First-principles data

With DFT (r2SCAN), we obtain for the V_Ti–B complex in TiAlN₂ (I4₁/amd, No. 141) (B with 3 N neighbours, one Al atom relocated onto the Ti sublattice, energy includes vacancy creation, μ(B) from α-rhombohedral B, μ(Ti) from pure Ti) (remark: not checked against measurements) a solution energy (without zero-point energy) of 4.00 eV.